{"formula": "SiO2 on (001) silicon (model 2)", "case": "Si dangling bond (backed by three Si, a model of the Pb1 centre) near the interface, 1.1 Å into the Si from interface 2, total charge 0, reaction: Si• + HF → Si-F + H", "xc": "HISS + transition-state theory with a kT/h prefactor", "remark": "one path at one site in one model; the released atom ends up bonded, not free; an end point may not be fully relaxed; not checked against measurements", "common logarithm of the forward rate coefficient in s⁻¹, with zero-point correction, at 125 °C": -3.4, "common logarithm of the forward rate coefficient in s⁻¹, with zero-point correction, at 400 °C": 3.5}
{"formula": "a Ge dangling bond (backed by two Si and one Ge) near the interface of SiO2 on relaxed Si0.5Ge0.5(001)", "case": "0.5 Å into the Si0.5Ge0.5 from interface 2, total charge +1, reaction: Ge-H + H on an anion → bare Ge + H2", "xc": "r2SCAN + transition-state theory with a kT/h prefactor", "remark": "one path at one site in one model; the same calculation in HSE06 missed its lab check", "common logarithm of the forward rate coefficient in s⁻¹, with zero-point correction, at 125 °C": 9.9, "common logarithm of the forward rate coefficient in s⁻¹, with zero-point correction, at 400 °C": 11.4, "log10 of the backward rate constant in s⁻¹, including ZPE correction, at 125 °C": 8.6, "log10 of the backward rate constant in s⁻¹, including ZPE correction, at 400 °C": 10.6}